Computed values

compound; system; functional; remark; result
Sn_Ga + H near the interface of amorphous Al2O3 on amorphous InGa3Zn2O8; within non-crystalline InGa3Zn2O8, 6.3 Å from interface no. 1; r²SCAN; "one site in one model; includes a wider rearrangement of the stack; its depth differs with its charge; not checked against measurements"; "binding energy (positive if bound) relative to interstitial H 5.5 Å into the amorphous InGa3Zn2O8 (Fermi level at the VBM of amorphous InGa3Zn2O8) 0.02 eV; binding energy (positive if bound) relative to interstitial H 5.5 Å into the amorphous InGa3Zn2O8 (Fermi level at mid-gap of amorphous InGa3Zn2O8) 0.02 eV; binding energy (positive if bound) relative to interstitial H 5.5 Å into the amorphous InGa3Zn2O8 (Fermi level at the CBM of amorphous InGa3Zn2O8) 0.02 eV"
C54-TiSi2; Ti-vacancy-assisted migration of Ti-site Cr, path: the lowest for long-range travel along one line; GGA-PBEsol; "a rival form or path lies close; not checked against measurements"; "migration volume (positive if pressure raises the barrier) 8.4 Å³; slope of the migration barrier with tensile biaxial strain in the (001) plane -122 meV/%; slope of the migration barrier with tensile strain under uniaxial stress along [100] -50 meV/%"
acetylacetone (enol) adsorbed on bare InP(110); coverage 0.68 per nm², intact; r²SCAN+rVV10; -; "deformation energy of the surface 0.07 eV; deformation energy of the adsorbate 0.04 eV; interaction energy of the deformed adsorbate and surface -1.24 eV; nonlocal dispersion term of the adsorption energy -0.37 eV"
solid Rh(cod)(C5H5); molecular crystal, SG P21/c, 4 f.u./primitive cell, hypothetical packing modeled on the Co analog; r²SCAN-D4//rev-vdW-DF2; the same calculation in rev-vdW-DF2 missed its lab check on differences between like compounds; "static sublimation energy (no vibrations) 96.7 kJ/mol; sublimation enthalpy at 298 K 91.2 kJ/mol; D4 dispersion part of the static sublimation energy 63.2 kJ/mol"
N_O defect in a-In-Ga-Zn-O with a cation ratio of In:Ga:Zn = 3:1:1; O site with d(O–Ga) = 1.83 Å and d(O–In) = 2.07, 2.20 Å in the defect-free cell, ε_F at CBM, μ = ½E(N2) and ½E(O2); r²SCAN; "a learned potential made the glass; not checked against measurements, and a related check on crystals missed; one site in one model"; formation energy (charge +1) 5.00 eV
the gas-phase dissociation As(O)H2 → As(O)H + H; -; r²SCAN-D4//ωB97X-D3(BJ); not checked against measurements; bond dissociation energy at 0 K 1.85 eV
reaction MoO(acac)2(OH)* → MoO2(acac)2* + H* on Mo(110); acac: acetylacetonate; harmonic transition-state theory on r²SCAN+rVV10//rev-vdW-DF2; "the same calculation in rev-vdW-DF2 missed its lab check on barriers; the program warned about an electronic state"; "log10 of the forward rate constant in s⁻¹ (200 °C) 0.7; log10 of the forward rate constant in s⁻¹ (300 °C) 3.0; log10 of the forward rate constant in s⁻¹ (400 °C) 4.5"
I loss from adsorbed SiH2I2 to give SiH2I* and I* on the Ni/Si termination of NiSi(111) in the presence of preadsorbed Si (2.6 atoms nm⁻²); in-plane cell area 1.16 nm²; optB88-vdW//rev-vdW-DF2; not checked against measurements; reaction energy (each species adsorbed separately) -0.87 eV